DFT results

Task: estimate the r2SCAN+rVV10 result for Ta₂NiAs [P2₁/m].
Answer: net magnetic moment μ 0.0 μB/atom

Q: What does hybrid DFT (HSE06) give for In₆WO₁₂ [R3̄]?
A: The net magnetic moment μ is 0.0 μB/atom.

Q: What does r2SCAN+rVV10 give for CuCd₂GaTe₄ [I4̄]?
A: The net magnetic moment μ is 0.0 μB/atom.

Q: What does DFT (r2SCAN) give for PrCoGe [P4/nmm] (remark: 4f moments left out)?
A: The net magnetic moment μ is 0.0 μB/atom.

Task: estimate the HSE06+D3 result for Li₃P [P6₃/mmc].
Answer: net magnetic moment μ 0.0 μB/atom

Task: estimate the r2SCAN0 result for alamosite (PbSiO₃).
Answer: net magnetic moment μ 0.0 μB/atom

Q: What does r2SCAN+U+rVV10 give for Cu₃(SeO₃)₂F₂ [C2/m]?
A: The net magnetic moment μ is 0.0 μB/atom.

Q: What does DFT (r2SCAN) give for La₂Ir₅B₄ [Fmmm]?
A: The net magnetic moment μ is 0.0 μB/atom.